First-principles data

At the LDA level, the (001) surface of fcc La in Fm-3m (12.8 Å film) (remark: doubtful) shows a density of states within about 0.2 eV of the Fermi level of 1.509 states/eV per atom.